Calculated properties

When ordered MgHf₀.₅Zr₀.₅RhGa (P-4m2, #115) is calculated with PET-OMat-S (machine-learned potential), the energy of mixing ΔE_mix (reference states: MgHfRhGa and MgZrRhGa, both in space group F-43m) is -1.178 meV/atom.